Simulation summary

tetragonal Hg2SnSiP4 [I-4] / DFT (r2SCAN) / D_calc: 6.00 g/cm^3 / E_hull (compound itself excluded from the hull): 16 meV atom⁻¹ / atomization energy per atom: 2.86 eV/atom
triclinic Ba24HfMo7O48 (barium hafnium molybdenum oxide) [P1] / DFT (r2SCAN) / D_calc: 6.24 g/cm^3 / E_hull (compound itself excluded from the hull): 28 meV atom⁻¹ / atomization energy per atom: 5.70 eV/atom
BiInS2 [P21/m] / DFT (r2SCAN) / D_calc: 5.97 g/cm^3 / E_hull (compound itself excluded from the hull): 19 meV atom⁻¹ / atomization energy per atom: 3.20 eV/atom / D(EF): 0.01 per eV per atom
Sb2TeSe2 [R3m] / r2SCAN+rVV10 / D_calc: 6.03 g/cm^3 / E_hull (compound itself excluded from the hull): 10 meV atom⁻¹ / atomization energy per atom: 2.91 eV/atom
Ba7GaTa16O48 [Cm] / B3LYP / D_calc: 6.76 g/cm^3 / E_hull (compound itself excluded from the hull): 36 meV atom⁻¹
tetragonal PrCd2Sn intermetallic [P4/mmm] / r2SCAN+rVV10 / D_calc: 8.03 g/cm^3 / E_hull (compound itself excluded from the hull): 29 meV atom⁻¹ / D(EF): 0.32 per eV per atom
Ce2Co12P7 [P-6] / DFT (r2SCAN) / D_calc: 7.88 g/cm^3 / E_hull (compound itself excluded from the hull): 2 meV atom⁻¹ / atomization energy per atom: 4.91 eV/atom / D(EF): 0.43 per eV per atom
CuCd4Zn3Sn8Sb16 [I-4] / r2SCAN+rVV10 / D_calc: 5.78 g/cm^3 / E_hull (compound itself excluded from the hull): 16 meV atom⁻¹ / atomization energy per atom: 2.76 eV/atom / D(EF): 0.17 per eV per atom